DFT results

crystal; case; theory; remark; quadrupolar coupling C_Q(²H) [MHz]; ηQ
amorphous ternary oxide containing indium and zinc in a mole ratio of 2 to 1; "H atom (of a hydroxyl; nearest O at 0.975 and 2.02 Å; its O has Zn at 1.96 Å (which has 4 O), In at 2.30 Å (6 O), In at 2.30 Å (5 O)) at interstitial H (charge +1; as a hydroxyl; nearest metals In at 2.6 Å, Zn at 2.6 Å, In at 2.7 Å, In at 2.7 Å and In at 3.0 Å)"; r²SCAN; "such values missed their lab check, which had only other elements; a learned potential made the glass; includes a lasting rearrangement of the glass"; 0.266; 0.04